Simulation summary

formula  symmetry  case  theory  remark  result
bare Co(0001)  -  surface Co atom (bonded to 9 Co, and to C of the adsorbate; level with the adsorbate-free surface's top heavy atom) beside intact adsorbed PhSH, coverage 1.19 per nm²  PBEsol ΔSCF on r2SCAN+rVV10 geometries  its lab check passed, but had no case like this; its calibration, in a metal, may not carry over; at best metastable, as a reacted form is lower; about the mean of a spin-split line  Co 2p3/2 BE (vs. EF, one-point calibration to experiment) 778.20 eV
cubic wolfram (W)  Pm-3n, #223  solute Cr atoms  RPBE on r2SCAN geometries  the same calculation in r2SCAN missed its lab check  equilibrium activation energy for diffusion by the interstitial mechanism, relative to its most stable site 6.00 eV
Si-N bond scission by aqueous H3PO4 in Si(NH2)2(OH)-NHSiH3 (a model cluster for Si3N4)  -  microsolvated by 3 extra waters, 1 mol/L etchant, associative route  ωB97M-V/C-PCM//B3LYP-D4  this method missed its lab check  ΔG(separated reactants → TS2) at 25 °C with 2 H transfers in TS2 -17.6 kJ mol⁻¹; G(INT2, adduct) − G(separated reactants) at 25 °C -45.2 kJ mol⁻¹; G(TS3, Si-O forming) − G(separated reactants) at 25 °C -5.9 kJ mol⁻¹
wurtzite gallium mononitride  P63mc, #186  Os-on-Ga substitution (Os_Ga), charge +3, spin 1, about C3v symmetry, nucleus: N with 1 Os at 1.86 Å and 3 Ga at 2.07 to 2.09 Å, 1.86 Å from the atom with the most spin, mean of 3 alike  DD-PBE0 on HSE06 geometries  -  ¹⁴N isotropic hyperfine coupling constant 0.26 MHz; ¹⁴N dipolar HFCC A_dip (A∥ = A_iso + 2A_dip) -2.08 MHz; CQ(¹⁴N) 1.08 MHz; net unpaired spin inside the atomic Voronoi polyhedron 0.132 electrons
α-Al2O3  R-3c  C on O's site next to Mg on Al's site, charge 0, C1 symmetry  RPBE at r2SCAN's lattice  -  carbon–oxygen bond distance in the defect center 1.614 angstrom
excess chlorine atom in a-Ru72B28  -  single cell, most stable site, neighbours Ru 2.24, 2.27, 2.30, 2.39, 2.68 Å, no ZPE  PBEsol on rescaled r2SCAN geometries  not checked against measurements; a most stable site has a host atom moved to another place, and a lower one may have been missed; a learned potential made the glass  E_sol (most stable site, per atom, vs. Cl2 gas) 1.48 eV
MoO(OH)3Cl + H2O → MoO(OH)4 + HCl TS (protolysis, gas phase)  -  singlet pathway  ωB97X-D3(BJ)  -  incipient H–Cl bond distance 1.40 angstrom; Mayer bond order between the bond-forming H and Cl atoms 0.72
gas-phase ligand exchange between SiHI2CH3 and Al(CH3)3 to form SiI2(CH3)2 and AlH(CH3)2  -  -  transition-state theory with Eckart tunneling on PW6B95-D3(BJ)//ωB97X-D3(BJ)  not checked against measurements  log10 k at 100 °C (high-pressure limit, k in cm³ molecule⁻¹ s⁻¹) -26.1; log10 k at 200 °C (high-pressure limit, k in cm³ molecule⁻¹ s⁻¹) -24.0; log10 k at 300 °C (high-pressure limit, k in cm³ molecule⁻¹ s⁻¹) -22.5; log10 k at 400 °C (high-pressure limit, k in cm³ molecule⁻¹ s⁻¹) -21.5
β-trisilicon tetranitride  P63/m, #176  vacancy-Hf pair (V_N–Hf_Si), q = -1, N site (3 × Si, 1.73 Å)  r²SCAN  the vacancy's electrons may be shared out unevenly  avg. Bader charge (2 Si sites, 2.1 Å from defect center) 1.90 e; QTAIM charge of a single N atom 2.4 Å away from the defect centre -2.17 e; avg. Bader charge (2 N sites, 2.5 Å from defect center) -2.15 e; avg. Bader charge (3 N sites, 2.8 Å from defect center) -2.30 e; avg. Bader charge (2 Si sites, 3.2 Å from defect center) 3.08 e; avg. Bader charge (2 N sites, 3.2 Å from defect center) -2.32 e
F-43m CdTe host with chlorine incorporated at 6.25% of the tellurium lattice positions (9.0×10²⁰ cm⁻³)  -  ordered neutral dopants, r2SCAN+rVV10 lattice parameters of the pristine host, spin-orbit coupling neglected  TASK on r2SCAN geometries  not checked against measurements  calculated Eg (undoped host) 1.981 eV
bixbyite indium sesquioxide  Ia-3, #206  Cr-on-In substitution (Cr_In), charge +2, spin 1/2, on the In site with 6 O at a mean 2.19 Å, about C2 symmetry, nucleus: In with 6 O at 2.12 to 2.32 Å, 3.35 Å from the atom with the most spin, mean of 2 alike  DD-PBE0 on HSE06 geometries  the isotropic part lacks core polarization  isotropic part of the ¹¹⁵In hyperfine interaction 58.2 MHz; ¹¹⁵In dipolar hyperfine coupling T (A∥ = A_iso + 2T) 3.01 MHz
Ru(0001)-(2×2) with 0.25 ML of O in hcp sites  -  surface Ru atom (bonded to 9 Ru, and to W of the adsorbate; 1.3 Å below the adsorbate-free surface's top heavy atom) beside reacted WCl6 (split into Cl4W (on O and Ru) and 2 × Cl (on Ru)), surface concentration Γ = 0.99 nm⁻²  RPBE ΔSCF on r2SCAN+rVV10 geometries  its lab check passed, but had no case like this; other products may be lower  Ru 3d5/2 BE (vs. EF, one-point calibration to experiment) 279.83 eV; Ru 3d5/2 core-level shift with respect to the substrate line -0.17 eV